First-principles data

* Mg2ZnSi2 in P2/c, (001) surface, 6.7 Å film: PBE E_vac − E_F 3.46 eV
* CaAg(010) slab in Cmcm, No. 63, 5.7 Å film: LDA E_vac − E_F 1.81 eV